According to r2SCAN, the (101̄0) surface plane of eta-MgZn₂ (terminated by Mg₂Zn over 2 Zn) has a tensile surface stress τ averaged over in-plane directions of 2.0 N/m. At the r2SCAN level, the (100) surface plane of tetragonal ordered Hg₀.₂Cd₀.₈O [No. 87] (terminated by half a layer of HgO over CdO) shows a tensile surface stress τ averaged over in-plane directions of 1.4 N/m. According to r2SCAN, the (201̄) surface plane of monoclinic La₂MgCo [No. 12] (terminated by La over Mg) has a tensile surface stress τ averaged over in-plane directions of -0.3 N/m. At the r2SCAN level, the (101) surface plane of tetragonal LaRh₂Si₂ [No. 139] (terminated by half a layer of La over Rh) shows a tensile surface stress τ averaged over in-plane directions of 1.1 N/m. At the r2SCAN level, the (0001) surface plane of trigonal RhCu₂ [No. 164] (terminated by Cu over Rh) shows a tensile surface stress τ averaged over in-plane directions of 1.5 N/m. At the r2SCAN level, the (131̄) surface plane of monoclinic Ag₂Mg₂SeO₆ [No. 12] (terminated by O over 2 O) shows a tensile surface stress τ averaged over in-plane directions of 0.5 N/m. According to r²SCAN+rVV10, the (101) surface plane of tetragonal LiBa₂N [No. 137] (terminated by Li over 2 Ba) has a tensile surface stress τ averaged over in-plane directions of 0.2 N/m. At the r2SCAN level, the (110) surface plane of monoclinic PdSe₂ [No. 15] (terminated by half a layer of Pd over Se) shows a tensile surface stress τ averaged over in-plane directions of -0.6 N/m. At the r2SCAN level, the (001) surface plane of orthorhombic Y₂Ni₂Sn [No. 71] (terminated by Y over Ni₂Sn) shows a tensile surface stress τ averaged over in-plane directions of 2.1 N/m. At the r2SCAN level, the (001) surface plane of orthorhombic TiGe [No. 62] (terminated by Ti over Ge) shows a tensile surface stress τ averaged over in-plane directions of 1.8 N/m. According to r2SCAN, the (010) surface plane of monoclinic TiV₃O₈ [No. 8] (terminated by TiV₃O₈ over TiV₃O₈) has a tensile surface stress τ averaged over in-plane directions of 2.0 N/m. According to r²SCAN+rVV10, the (102̄) surface plane of monoclinic BiSbTe₃ [No. 11] (terminated by Te over BiTe, Sb and Te) has a tensile surface stress τ averaged over in-plane directions of 0.3 N/m.